DFT results

Crystal, System, Functional, Remark, Impurity segregation energy at the most favourable site with respect to a substitutional lattice site in bulk TiSi2 (negative = exothermic) [eV]
Cl substituting for Si at the (113) twin boundary in C54 TiSi2, "one solute atom per 0.72 nm², with a the shortest axis and c the longest", RPBE, not checked against measurements, -0.90